W2MoSi6 (Fmmm)
functional: PBEsol
volume: 13.4 Å³ per atom

Ge6Si5C (P3m1), at p = 20 GPa
functional: GFN1-xTB (tight binding)
volume: 18.1 Å³ per atom